DFT results

- germanium monosulfide (GeS), two-dimensional structure, in-plane ε<sub>xx</sub> = ε<sub>yy</sub> = -0.75%: DFT (PBE) electron affinity 3.36 eV
- CoClBr, two-dimensional structure: r2SCAN meta-GGA largest spin moment on one atom 2.581 μB
- ordered InGa<sub>0.5</sub>Al<sub>0.5</sub>O<sub>3</sub> (space group Cm, #8), uniaxial [010] strain of +2.25%: MACE-MPA-0 (machine-learned potential) volume 12.4 Å³/atom
- Zn<sub>6</sub>S<sub>3</sub>SeTe<sub>2</sub> (space group P3m1, #156), (0001) in-plane biaxial strain of +1.6%, no out-of-plane cell relaxation: DFT (PBEsol) mean distance to the nearest neighbour 2.408 Å, shortest distance from Se to its first shell of neighbours 2.444 Å, longest distance from Se to its first shell of neighbours 2.475 Å